Calculated properties

Within r2SCAN on HSE06 geometries, substitutional Cu on the B site in BN (F-43m) (charge +1, spin 3/2, about Td symmetry, nucleus: Cu with 4 N at 1.80 Å, part of the defect and with the most spin) (remark: transition-metal guests' couplings missed their lab check; the orbital term is left out, and may be large) is found to have an axial hyperfine parameter b of copper-63 (A∥ = a_iso + 2b) of 0.00 MHz.